Calculated properties

Task: estimate the r2SCAN meta-GGA result for Ir3Ni in P4/mmm.
Answer: ħω_p (intraband, unscreened) 7.64 eV, minimum unscreened ħω_p over polarizations 7.18 eV, plasmonic FOM (−Re ε/Im ε) at 633 nm 0.68, absorptance averaged over the solar spectrum in the opaque limit 21 %, daylight transmittance of a 10 nm film 10 % and hyperbolic window width 0.00 eV

Task: estimate the r2SCAN+rVV10 result for Ag2Sb2Sr in I4/mmm.
Answer: plasma energy 3.54 eV, vF,rms 5.20 ×10⁵ m/s, ρλ 22.6 ×10⁻¹⁶ Ω m², lowest plasma frequency ωp 3.40 eV, ωp,max 3.79 eV and ρ × λ (best axis) 18.1 ×10⁻¹⁶ Ω m²

Task: estimate the r2SCAN+U result for K4La3O8Pu in R-3m.
Answer: energy above the convex hull 2 meV atom⁻¹ and crystal density 5.36 g/cm3

Task: estimate the r2SCAN meta-GGA result for Cu3(AsF6)F6 in Im-3m.
Answer: F 2p orbital occupancy per atom 5.6 and occupied F 2p band center relative to the Fermi level -3.91 eV

Task: estimate the r2SCAN meta-GGA result for GaLaNb in P4/nmm.
Answer: modulus of elasticity in shear 20.7 GPa, elastic modulus (E) 54.3 GPa, negative ratio of transverse to axial strain 0.31, crystal density 6.74 g/cm3, B 43.4 GPa and universal elastic anisotropy index 3.6

Task: estimate the r2SCAN meta-GGA result for Mg5P8 in C2/m.
Answer: elastic constant C46 1.8 GPa

Task: estimate the r2SCAN+rVV10 shifted to the HSE06 gap result for C13H12Cl3N3Zn in P-1.
Answer: RI at 589 nm (vibration direction 8° from a) 1.63, principal refractive index at 589 nm (32° from b) 1.96 and refractive index at 35° from [001] at a wavelength of 589 nm 2.93

Q: What does r2SCAN+U give for HfNi2O6Sn in R3?
A: The Ni 3d orbital occupancy per atom is 8.2, the barycentre of the filled part of the Ni 3d band referenced to the valence band edge Ev is -2.50 eV, the Hf 5d orbital occupancy per atom is 1.7, the barycentre of the filled part of the Hf 5d band referenced to the valence band edge Ev is -3.79 eV, the Sn 5s orbital occupancy per atom is 0.6 and the barycentre of the filled part of the Sn 5s band referenced to the valence band edge Ev is -6.75 eV.